First-principles data

rutile GeO<sub>2</sub>, nitrogen-nitrogen pair (N<sub>O</sub>–N<sub>O</sub>), charge +1, spin 1/2, about C1 symmetry, nucleus: Ge with 5 O at 1.86 to 1.94 Å and 1 N at 1.96 Å, 2.74 Å from the atom with the most spin; r2SCAN on HSE06 geometries (remark: this charge is never the stable one); quadrupole coupling eQVzz/h of ⁷³Ge: 29.7 MHz; net spin on the atom (in its Voronoi cell): 0.015 electrons